Simulation summary

## potassium calcium vanadium oxide K2CaV2O7 (P-1, #2)
r2SCAN meta-GGA results
Pugh's ductility index (B/G): 1.51
longitudinal speed of sound: 4.75 km s⁻¹
shear sound velocity: 2.82 km s⁻¹
Debye sound velocity vD: 3.12 km s⁻¹
TD: 368 K
minimal lattice thermal conductivity (k_min): 0.91 W m-1 K-1

## Y3Ag3SbS8 (R-3m)
r2SCAN meta-GGA results
remark: metallic, and in good metals electrons carry most of the heat
Pugh's ductility index (B/G): 3.25
longitudinal speed of sound: 4.25 km s⁻¹
shear sound velocity: 1.98 km s⁻¹
Debye sound velocity vD: 2.23 km s⁻¹
TD: 235 K
minimal lattice thermal conductivity (k_min): 0.57 W m-1 K-1

## strontium gallium aluminum germanide Sr2Ga3Al4Ge (P-4m2, #115)
r2SCAN meta-GGA results
remark: metallic, and in good metals electrons carry most of the heat
Pugh's ductility index (B/G): 1.75
longitudinal speed of sound: 4.92 km s⁻¹
shear sound velocity: 2.80 km s⁻¹
Debye sound velocity vD: 3.11 km s⁻¹
TD: 334 K
minimal lattice thermal conductivity (k_min): 0.76 W m-1 K-1

## lanthanum zinc arsenide LaZn3As3 (Pnma, #62)
r2SCAN meta-GGA results
Pugh's ductility index (B/G): 1.76
longitudinal speed of sound: 4.46 km s⁻¹
shear sound velocity: 2.53 km s⁻¹
Debye sound velocity vD: 2.82 km s⁻¹
TD: 302 K
minimal lattice thermal conductivity (k_min): 0.69 W m-1 K-1

## bismuth magnesium oxide Bi2MgO5 (P21/c, #14)
r2SCAN meta-GGA results
Pugh's ductility index (B/G): 2.12
longitudinal speed of sound: 3.98 km s⁻¹
shear sound velocity: 2.14 km s⁻¹
Debye sound velocity vD: 2.39 km s⁻¹
TD: 291 K
minimal lattice thermal conductivity (k_min): 0.77 W m-1 K-1

## erbium palladium silicide ErPd2Si2 (I4/mmm, #139)
r2SCAN meta-GGA results
remark: metallic, and in good metals electrons carry most of the heat
Pugh's ductility index (B/G): 2.55
longitudinal speed of sound: 5.05 km s⁻¹
shear sound velocity: 2.56 km s⁻¹
Debye sound velocity vD: 2.87 km s⁻¹
TD: 334 K
minimal lattice thermal conductivity (k_min): 0.87 W m-1 K-1

## MgNiAl3 intermetallic (P21/m, #11)
r2SCAN meta-GGA results
remark: metallic, and in good metals electrons carry most of the heat
Pugh's ductility index (B/G): 1.90
longitudinal speed of sound: 6.65 km s⁻¹
shear sound velocity: 3.70 km s⁻¹
Debye sound velocity vD: 4.12 km s⁻¹
TD: 485 K
minimal lattice thermal conductivity (k_min): 1.2 W m-1 K-1

## TaNiAl (Amm2)
r2SCAN meta-GGA results
remark: metallic, and in good metals electrons carry most of the heat
Pugh's ductility index (B/G): 1.67
longitudinal speed of sound: 5.70 km s⁻¹
shear sound velocity: 3.29 km s⁻¹
Debye sound velocity vD: 3.65 km s⁻¹
TD: 452 K
minimal lattice thermal conductivity (k_min): 1.2 W m-1 K-1

## calcium titanium iridium germanide Ca2TiIr4Ge3 (P-4m2, #115)
r2SCAN meta-GGA results
remark: metallic, and in good metals electrons carry most of the heat
Pugh's ductility index (B/G): 2.65
longitudinal speed of sound: 4.63 km s⁻¹
shear sound velocity: 2.32 km s⁻¹
Debye sound velocity vD: 2.60 km s⁻¹
TD: 295 K
minimal lattice thermal conductivity (k_min): 0.75 W m-1 K-1

## Cr5Al8 intermetallic (R3m, #160)
r2SCAN meta-GGA results
remark: metallic, and in good metals electrons carry most of the heat
Pugh's ductility index (B/G): 1.46
longitudinal speed of sound: 6.57 km s⁻¹
shear sound velocity: 3.93 km s⁻¹
Debye sound velocity vD: 4.35 km s⁻¹
TD: 526 K
minimal lattice thermal conductivity (k_min): 1.3 W m-1 K-1

## Sr6In5Al (Cmmm)
r2SCAN meta-GGA results
remark: metallic, and in good metals electrons carry most of the heat
Pugh's ductility index (B/G): 1.55
longitudinal speed of sound: 3.49 km s⁻¹
shear sound velocity: 2.06 km s⁻¹
Debye sound velocity vD: 2.28 km s⁻¹
TD: 212 K
minimal lattice thermal conductivity (k_min): 0.41 W m-1 K-1

## ordered Cd0.8Zn0.2Se (R3m, #160)
r2SCAN+rVV10 results
Pugh's ductility index (B/G): 3.50
longitudinal speed of sound: 3.72 km s⁻¹
shear sound velocity: 1.69 km s⁻¹
Debye sound velocity vD: 1.91 km s⁻¹
TD: 189 K
minimal lattice thermal conductivity (k_min): 0.44 W m-1 K-1

## titanium iron sulfide Ti6FeS2 (P-62m, #189)
r2SCAN meta-GGA results
remark: metallic, and in good metals electrons carry most of the heat
Pugh's ductility index (B/G): 1.74
longitudinal speed of sound: 7.04 km s⁻¹
shear sound velocity: 4.02 km s⁻¹
Debye sound velocity vD: 4.46 km s⁻¹
TD: 546 K
minimal lattice thermal conductivity (k_min): 1.4 W m-1 K-1

## calcium titanium oxide CaTi2O4 (I41/a, #88)
r2SCAN+U results
Pugh's ductility index (B/G): 4.13
longitudinal speed of sound: 7.21 km s⁻¹
shear sound velocity: 3.09 km s⁻¹
Debye sound velocity vD: 3.49 km s⁻¹
TD: 446 K
minimal lattice thermal conductivity (k_min): 1.4 W m-1 K-1

## LiNaB2N2H10 (P-1, #2)
r2SCAN+rVV10 results
Pugh's ductility index (B/G): 2.46
longitudinal speed of sound: 4.87 km s⁻¹
shear sound velocity: 2.50 km s⁻¹
Debye sound velocity vD: 2.80 km s⁻¹
TD: 413 K
minimal lattice thermal conductivity (k_min): 1.3 W m-1 K-1

## Ti3Fe2In (P4/mmm)
r2SCAN meta-GGA results
remark: metallic, and in good metals electrons carry most of the heat
Pugh's ductility index (B/G): 2.03
longitudinal speed of sound: 5.31 km s⁻¹
shear sound velocity: 2.90 km s⁻¹
Debye sound velocity vD: 3.23 km s⁻¹
TD: 386 K
minimal lattice thermal conductivity (k_min): 1.0 W m-1 K-1

## VMn2Co5 intermetallic (I4/mmm, #139)
r2SCAN meta-GGA results
remark: metallic, and in good metals electrons carry most of the heat
Pugh's ductility index (B/G): 1.57
longitudinal speed of sound: 6.19 km s⁻¹
shear sound velocity: 3.63 km s⁻¹
Debye sound velocity vD: 4.03 km s⁻¹
TD: 527 K
minimal lattice thermal conductivity (k_min): 1.4 W m-1 K-1

## Sc2Cu3Al (P63/mmc)
r2SCAN meta-GGA results
remark: metallic, and in good metals electrons carry most of the heat
Pugh's ductility index (B/G): 1.96
longitudinal speed of sound: 5.81 km s⁻¹
shear sound velocity: 3.20 km s⁻¹
Debye sound velocity vD: 3.57 km s⁻¹
TD: 427 K
minimal lattice thermal conductivity (k_min): 1.1 W m-1 K-1

## Hf4Co2IrCu intermetallic (R-3m, #166)
r2SCAN meta-GGA results
remark: metallic, and in good metals electrons carry most of the heat
Pugh's ductility index (B/G): 2.20
longitudinal speed of sound: 4.39 km s⁻¹
shear sound velocity: 2.34 km s⁻¹
Debye sound velocity vD: 2.61 km s⁻¹
TD: 305 K
minimal lattice thermal conductivity (k_min): 0.78 W m-1 K-1

## HfTiAgAu intermetallic (P4mm, #99)
r2SCAN meta-GGA results
remark: metallic, and in good metals electrons carry most of the heat
Pugh's ductility index (B/G): 2.23
longitudinal speed of sound: 4.18 km s⁻¹
shear sound velocity: 2.22 km s⁻¹
Debye sound velocity vD: 2.48 km s⁻¹
TD: 280 K
minimal lattice thermal conductivity (k_min): 0.69 W m-1 K-1

## Sn2Y6ON (Fm-3m, #225)
r2SCAN meta-GGA results
remark: metallic, and in good metals electrons carry most of the heat
Pugh's ductility index (B/G): 1.90
longitudinal speed of sound: 5.08 km s⁻¹
shear sound velocity: 2.83 km s⁻¹
Debye sound velocity vD: 3.15 km s⁻¹
TD: 336 K
minimal lattice thermal conductivity (k_min): 0.77 W m-1 K-1

## MgCrO4·5H2O (P-1, #2)
r2SCAN+rVV10 results
Pugh's ductility index (B/G): 2.11
longitudinal speed of sound: 5.36 km s⁻¹
shear sound velocity: 2.89 km s⁻¹
Debye sound velocity vD: 3.23 km s⁻¹
TD: 466 K
minimal lattice thermal conductivity (k_min): 1.5 W m-1 K-1

## gadolinium molybdenum oxide Gd5Mo2O12 (P1, #1)
r2SCAN+U results
Pugh's ductility index (B/G): 2.40
longitudinal speed of sound: 5.66 km s⁻¹
shear sound velocity: 2.93 km s⁻¹
Debye sound velocity vD: 3.27 km s⁻¹
TD: 407 K
minimal lattice thermal conductivity (k_min): 1.1 W m-1 K-1

## magnesium cobalt aluminum silicide Mg3CoAl3Si2 (P-62m, #189)
r2SCAN meta-GGA results
remark: metallic, and in good metals electrons carry most of the heat
Pugh's ductility index (B/G): 2.23
longitudinal speed of sound: 6.62 km s⁻¹
shear sound velocity: 3.51 km s⁻¹
Debye sound velocity vD: 3.92 km s⁻¹
TD: 461 K
minimal lattice thermal conductivity (k_min): 1.2 W m-1 K-1

## Ba7ScB6O18 (R-3, #148)
r2SCAN meta-GGA results
remark: metallic, and in good metals electrons carry most of the heat
Pugh's ductility index (B/G): 2.24
longitudinal speed of sound: 4.58 km s⁻¹
shear sound velocity: 2.42 km s⁻¹
Debye sound velocity vD: 2.71 km s⁻¹
TD: 327 K
minimal lattice thermal conductivity (k_min): 0.86 W m-1 K-1

## brownmillerite Fe2Sr2O5 (Ima2, #46)
r2SCAN+U results
Pugh's ductility index (B/G): 2.23
longitudinal speed of sound: 6.40 km s⁻¹
shear sound velocity: 3.39 km s⁻¹
Debye sound velocity vD: 3.79 km s⁻¹
TD: 472 K
minimal lattice thermal conductivity (k_min): 1.3 W m-1 K-1

## La3Co2In3 intermetallic (C2/m, #12)
r2SCAN meta-GGA results
remark: metallic, and in good metals electrons carry most of the heat
Pugh's ductility index (B/G): 2.87
longitudinal speed of sound: 3.41 km s⁻¹
shear sound velocity: 1.67 km s⁻¹
Debye sound velocity vD: 1.87 km s⁻¹
TD: 192 K
minimal lattice thermal conductivity (k_min): 0.45 W m-1 K-1

## FePt3 intermetallic (Cmmm, #65)
r2SCAN meta-GGA results
remark: metallic, and in good metals electrons carry most of the heat
Pugh's ductility index (B/G): 2.67
longitudinal speed of sound: 4.51 km s⁻¹
shear sound velocity: 2.25 km s⁻¹
Debye sound velocity vD: 2.53 km s⁻¹
TD: 307 K
minimal lattice thermal conductivity (k_min): 0.83 W m-1 K-1

## LiSmSn intermetallic (P63mc, #186)
r2SCAN meta-GGA results
remark: metallic, and in good metals electrons carry most of the heat
Pugh's ductility index (B/G): 1.23
longitudinal speed of sound: 4.26 km s⁻¹
shear sound velocity: 2.66 km s⁻¹
Debye sound velocity vD: 2.93 km s⁻¹
TD: 301 K
minimal lattice thermal conductivity (k_min): 0.63 W m-1 K-1

## barium copper scandium oxide Ba3Cu3Sc4O12 (I4/mcm, #140)
r2SCAN meta-GGA results
Pugh's ductility index (B/G): 1.92
longitudinal speed of sound: 6.45 km s⁻¹
shear sound velocity: 3.58 km s⁻¹
Debye sound velocity vD: 3.98 km s⁻¹
TD: 498 K
minimal lattice thermal conductivity (k_min): 1.3 W m-1 K-1

## ScZrFe2Si2C (Cm)
r2SCAN meta-GGA results
remark: metallic, and in good metals electrons carry most of the heat
Pugh's ductility index (B/G): 1.36
longitudinal speed of sound: 6.83 km s⁻¹
shear sound velocity: 4.16 km s⁻¹
Debye sound velocity vD: 4.59 km s⁻¹
TD: 572 K
minimal lattice thermal conductivity (k_min): 1.5 W m-1 K-1

## potassium neodymium tungsten oxide KNdW2O8 (C2/m, #12)
r2SCAN meta-GGA results
Pugh's ductility index (B/G): 2.27
longitudinal speed of sound: 4.83 km s⁻¹
shear sound velocity: 2.55 km s⁻¹
Debye sound velocity vD: 2.85 km s⁻¹
TD: 352 K
minimal lattice thermal conductivity (k_min): 0.95 W m-1 K-1